Computed values

* Mo3Rh (space group Pm-3n): DFT-r2SCAN near-Fermi-level density of states (DOS, window half-width ≈ 0.2 eV) 1.226 states/eV per atom